DFT results

When an atomically thin sheet of Nb1 S6 Sn1 V1 (Cm, #8) (number of layers: 2) is calculated with PBE+D3(BJ), the density of states within about 0.2 eV of the Fermi level is 0.404 states/eV per atom, the spin polarisation near the Fermi level is 19.86 % and the largest spin moment on one atom is 0.820 μB.
When a (0001)-oriented dhcp aluminium surface (film thickness 7.1 Å) is calculated with LDA, the density of states within about 0.2 eV of the Fermi level is 0.362 states/eV per atom.
We ran r2SCAN on an atomically thin sheet of 2H-tantalum disulphide (number of layers: 4) and found that its density of states within about 0.2 eV of the Fermi level is 0.714 states/eV per atom.
We ran PBEsol on a (010)-oriented Cu1 Na2 O2 surface (Immm, #71) (film thickness 9.1 Å) and found that its density of states within about 0.2 eV of the Fermi level is 0.288 states/eV per atom, its spin polarisation near the Fermi level is 4.35 % and its largest spin moment on one atom is 0.421 μB.
We ran RPBE on N3 Sc2 Y1 (I4/mmm, #139) and found that its density of states within about 0.2 eV of the Fermi level is 0.018 states/eV per atom.
When a sheet of Hf3SSe2Te3 (Cm) (2 layers) is calculated with PBE+D3(BJ), the density of states within about 0.2 eV of the Fermi level is 0.217 states/eV per atom.
We ran r2SCAN on a (101̄0)-oriented L1₁-ordered PtCu surface (film thickness 6.3 Å) and found that its density of states within about 0.2 eV of the Fermi level is 0.764 states/eV per atom.
We ran PBE on a (010)-oriented orthorhombic tungsten diphosphide surface (film thickness 11.1 Å) and found that its density of states within about 0.2 eV of the Fermi level is 0.372 states/eV per atom.
We ran PBE on a (110)-oriented L10 MnGa surface (P4/mmm, #123) (film thickness 15.1 Å) and found that its density of states within about 0.2 eV of the Fermi level is 0.602 states/eV per atom, its spin polarisation near the Fermi level is -8.15 % and its largest spin moment on one atom is 3.029 μB.
We ran PBEsol on the (10-10) surface of HfZrN2 (R-3m) (3.7 Å film) and found that its density of states within about 0.2 eV of the Fermi level is 0.490 states/eV per atom.
We ran WC on the (001) face of palladium diselenide (PdSe₂) (Pa3̄, #205) (film thickness 12.4 Å) (remark: doubtful) and found that its density of states within about 0.2 eV of the Fermi level is 0.494 states/eV per atom.
When a thin film exposing the (100) face of O4 Ru1 W1 (~10 Å thick ({110} of the parent tetragonal lattice), outermost O replaced by Se) is calculated with r²SCAN+rVV10, the density of states within about 0.2 eV of the Fermi level is 0.273 states/eV per atom, the spin polarisation near the Fermi level is -28.15 % and the largest spin moment on one atom is 0.537 μB.
We ran rev-vdW-DF2 on a (001)-oriented Ir1 Ru1 surface (Pmmn, #59) (film thickness 4.7 Å) and found that its density of states within about 0.2 eV of the Fermi level is 2.072 states/eV per atom.
When a (010)-oriented Mo2 Ta2 W1 surface (Cm, #8) (film thickness 6.8 Å) is calculated with PBE, the density of states within about 0.2 eV of the Fermi level is 0.977 states/eV per atom.
We ran PBEsol on the (110) face of elemental iron (Fe) (Fm3̄m, #225) (film thickness 4.8 Å) (remark: doubtful) and found that its density of states within about 0.2 eV of the Fermi level is 1.961 states/eV per atom.
When the (100) surface of Pt2Si (I4/mmm) (5.9 Å film) is calculated with PBEsol, the density of states within about 0.2 eV of the Fermi level is 0.369 states/eV per atom.
When the (110) surface of WMoGe2Si2 (C2/m) (12.2 Å film) is calculated with PBE, the density of states within about 0.2 eV of the Fermi level is 0.479 states/eV per atom.
When the (110) surface of Ni2Al5 (C2/m) (10.6 Å film) is calculated with PBEsol, the density of states within about 0.2 eV of the Fermi level is 0.448 states/eV per atom.
We ran PBEsol on a (110)-oriented Hf2 Pd1 surface (I4/mmm, #139) (film thickness 6.9 Å) (remark: doubtful) and found that its density of states within about 0.2 eV of the Fermi level is 1.189 states/eV per atom.
We ran r²SCAN+D3(BJ) on a (111)-oriented antifluorite diberyllium boride surface (film thickness 15.8 Å) and found that its density of states within about 0.2 eV of the Fermi level is 0.298 states/eV per atom.
We ran WC on a (110)-oriented Al1 Cu1 Mn2 surface (Pmmm, #47) (film thickness 8.6 Å) and found that its density of states within about 0.2 eV of the Fermi level is 0.767 states/eV per atom, its spin polarisation near the Fermi level is -36.96 % and its largest spin moment on one atom is 3.126 μB.
We ran PBEsol on a (0001) film of FeCo2 (about 12 Å thick ({111} on the underlying cubic axes), with Pd for the outermost Co) and found that its density of states within about 0.2 eV of the Fermi level is 0.836 states/eV per atom, its spin polarisation near the Fermi level is -53.45 % and its largest spin moment on one atom is 2.731 μB.
We ran PBE on the (100) surface of RuVO4 (Cmmm) (13.0 Å film) and found that its density of states within about 0.2 eV of the Fermi level is 0.564 states/eV per atom.
When B20 nickel monosilicide (P2₁3, #198) is calculated with RPBE, the density of states within about 0.2 eV of the Fermi level is 0.333 states/eV per atom.
When a (001)-oriented Co1 Ge2 Pd1 surface (P2₁, #4) (film thickness 4.9 Å) is calculated with LDA, the density of states within about 0.2 eV of the Fermi level is 0.718 states/eV per atom.
We ran PBE on a (112̄0)-oriented As1 Cd1 Ge1 P1 surface (R3m, #160) (film thickness 6.1 Å) and found that its density of states within about 0.2 eV of the Fermi level is 0.513 states/eV per atom.
When a (110)-oriented bcc wolfram surface (film thickness 11.3 Å) is calculated with r2SCAN, the density of states within about 0.2 eV of the Fermi level is 0.639 states/eV per atom.
When Ge2 Si2 Ta1 W1 (Amm2, #38) is calculated with r2SCAN, the density of states within about 0.2 eV of the Fermi level is 0.232 states/eV per atom.
When hexagonal close-packed elemental rhodium is calculated with rev-vdW-DF2, the density of states within about 0.2 eV of the Fermi level is 1.657 states/eV per atom and the mean Fermi velocity is 4.061 10⁵ m/s.
When a (112̄0)-oriented C2 Nb1 V1 surface (P6̄m2, #187) (film thickness 8.8 Å) is calculated with PBEsol, the density of states within about 0.2 eV of the Fermi level is 0.648 states/eV per atom.
When CoPtSi2 (P21) is calculated with PBE, the density of states within about 0.2 eV of the Fermi level is 0.399 states/eV per atom.
We ran r2SCAN on a (110)-oriented Al1 Ru2 Ti1 surface (P4/mmm, #123) (film thickness 6.4 Å) and found that its density of states within about 0.2 eV of the Fermi level is 0.798 states/eV per atom.